{"formula": "NiAs-type aluminium arsenide", "case": "+2% uniaxial strain along [0001]", "experimental value": "unstrained AlAs (F-43m): band gap = 2.17 eV (300 K)", "xc": "HSE", "calculated VBM–CBM gap [eV]": 0.00}